Computed values

compound; symmetry; case; theory; remark; result
monoclinic ZrO2; -; tantalum–strontium complex (Ta_{Zr}–Sr_{Zr}), charge -2, spin 1/2, about C1 symmetry, nucleus: O with 1 Ta at 1.95 Å, 1 Zr at 1.98 Å and 1 Sr at 2.29 Å, 1.95 Å from the atom with the most spin; HSE06 hybrid DFT; -; "isotropic ¹⁷O hyperfine constant A_iso 1.94 MHz; uniaxial hyperfine constant b of the oxygen-17 nucleus (A∥ = a + 2b) -1.65 MHz; ¹⁷O nuclear quadrupole coupling e²Qq/h 2.35 MHz; asymmetry parameter η 0.39; N↑ − N↓ in the atom's Voronoi cell 0.013 electrons; atomic p spin population ρ_p (PAW sphere) -0.005 electrons"
alpha-Al2O3; R-3c; interstitial Ta, charge +2, spin 1/2, about Ci symmetry, nucleus: Ta with 6 O at 2.08 to 2.11 Å and 2 Al at 2.33 Å, part of the defect and with the most spin; r²SCAN on HSE06 geometries; this charge is never the stable one; N↑ − N↓ in the atom's Voronoi cell 0.677 electrons